{"formula": "zincite (ZnO)", "case": "complex formed by a Li-on-Zn substitution and a Li-on-Zn substitution, charge -1, spin 1/2, about C1 symmetry, nucleus: Zn with 4 O at 1.93 to 1.99 Å, 3.55 Å from the atom with the most spin", "xc": "PBEsol on HSE06 geometries", "remark": "the isotropic part lacks core polarization", "isotropic part of the zinc-67 hyperfine coupling [MHz]": -3.67, "axial hyperfine parameter b(⁶⁷Zn) (where A∥ = a + 2b) [MHz]": -0.62}